We ran r2SCAN+U+rVV10 on K2AgCuCl6 (C2/m) and found that its formation enthalpy is -1.29 eV per atom.
We ran DFT (r2SCAN) on Sc2SbSe (Pnma) and found that its formation enthalpy is -1.49 eV per atom.